DFT results

WC predicts that Ag2Cl6GeSn (space group R3) has an electron effective mass of 0.99 electron masses.
r²SCAN gives IrLiSe2 (space group R-3m) a lattice constant a of 3.767 Å, a lattice constant c of 18.21 Å, a density of 7.952 g/cm³, a mean distance to the nearest neighbour of 2.589 Å, a shortest distance from Li to its first shell of neighbours of 2.801 Å and a longest distance from Li to its first shell of neighbours of 2.801 Å.
HISS gives CdMg2Sn2Te5 (space group R3m) a calculated smallest direct gap of 1.064 eV and a hole mass (harmonic mean over directions) of 0.822 m_e.
PET-OMat-S+D3(BJ) (machine-learned potential) gives GaN4Sc3 (space group I4/mmm) (at 10 GPa) (remark: without LO-TO splitting) a highest zone-center phonon of 607 cm⁻¹.
r²SCAN predicts that Cd8S2SeTe5 (space group P1) has an electron effective mass of 0.11 electron masses.
r²SCAN gives BeHgMg2S4 (space group R3m) a formation energy of -1.10 eV per atom.
PET-MAD-S 1.6 (machine-learned potential) gives Au5Cu (space group P-3m1) a formation energy of 0.00 eV per atom.
PET-MAD-S 1.6 (machine-learned potential) gives Ga6InSb7 (space group I-4m2) a volume of 29.8 Å³ per atom.
GGA-PBEsol gives Ag2MgS4Ti (space group I-42m) a lowest optical phonon at the zone centre (negative if imaginary) of 39.19 cm⁻¹, a mean electronic relative permittivity of 7.846 and a long-wavelength refractive index (mean over directions) of 2.801.
HSE gives FeMn5 (space group P-62m) (+3.38% shear strain between [11-20] and [1-100]) (remark: without LO-TO splitting) a highest zone-center phonon of 287 cm⁻¹.
r²SCAN gives Au2LaSi2 (space group I4/mmm) a density of states within about 0.2 eV of the Fermi level of 0.264 states/eV per atom.
HSE gives SiSn (space group P63mc) (-2% biaxial strain in the (0001) plane) a calculated band gap of 0.91 eV.